Computed values

Within DFT-r2SCAN, MnPtRh6 (P4/mmm, tetragonal) is found to have an elastic constant C11 of 452 GPa, an elastic constant C12 of 115 GPa, an elastic constant C13 of 185 GPa, an elastic constant C33 of 360 GPa, an elastic constant C44 of 166 GPa and an elastic constant C66 of 89.6 GPa.
Within DFT-r2SCAN, Ag4Mg5Sc (P4/mmm, tetragonal) is found to have an electric field gradient Vzz at Sc of 1.23 ×10²¹ V/m², a Sc-site field-gradient asymmetry parameter of 0.00, a magnitude of the Sc quadrupole coupling constant of 6.52 MHz and a highest Sc NQR frequency of 1.40 MHz.
AlF6Sc (R-3, rhombohedral) was studied in DFT-r2SCAN, where its K0 equals 21 GPa.
Within r²SCAN+rVV10, CaCuScTe3 (P21/m, monoclinic) is found to have a K0 of 45 GPa.
LiMoO7P2 (P21, monoclinic) was studied in r²SCAN+U shifted to the HSE06 gap, where its n (λ = 589 nm, E at 40° to c) equals 1.70, its index of refraction at 589 nm along a principal axis tilted 21° from a equals 1.72 and its RI at 589 nm (along b) equals 1.72.
Ag2CaGeS4 (I222, orthorhombic) was studied in DFT-r2SCAN, where its energy above hull (E_hull) equals 33 meV atom⁻¹, its cohesive energy equals 3.76 eV atom⁻¹ and its density equals 4.33 g cm⁻³.
Within r²SCAN+U+rVV10, Rb2MnCl5 (I4mm) is found to have a Curie temperature of 48 K, a molecular-field ordering temperature of 62 K, a TCW of 62 K, an energy width of the spin-wave spectrum of 16 meV, a quadratic spin-wave dispersion coefficient of 61 meV Å² and an exchange stiffness of 0.41 pJ/m.
Al4Ni3Pt2 (C2/m, monoclinic) was studied in DFT-r2SCAN, where its volume per atom equals 12.8 Å3/atom.
Within DFT-r2SCAN, CuIr6Ti5 (Immm, orthorhombic) is found to have a reflection dip wavelength λ_dip of 510 nm and a dip reflectance of 55 %.
CrMn5O12 (C2/m, monoclinic) was studied in r²SCAN+U+rVV10, where its average electron effective mass equals 4.20 m_e.
LiPbSb (P4/nmm, tetragonal) was studied in r²SCAN+rVV10, where its calculated band-gap energy equals 0.40 eV.
Within r²SCAN+rVV10, FrOTl (C2/m, monoclinic) is found to have an energy above hull (E_hull) of 0.0 meV atom⁻¹, a density of 8.55 g cm⁻³ and a formation energy per atom including spin-orbit coupling of -1.059 eV atom⁻¹.